First-principles data

DFT-HSE06 predicts that MgZnW2N4 (space group P-3m1) has a high-frequency dielectric constant ε_∞ of 10.3, an index of refraction (n) of 3.21, an optical birefringence of 0.913, an electronic zero-frequency reflectivity R(0) of 0.276 and an electronic dipole polarizability of 14.1 Å³ per formula unit.

DFT-r2SCAN gives Sc4Ti3O12 (space group No. 1) (at 300 K) a phonon frequency below which 50% of the heat is carried of 69 cm⁻¹ and a phonon frequency below which 90% of the heat is carried of 289 cm⁻¹.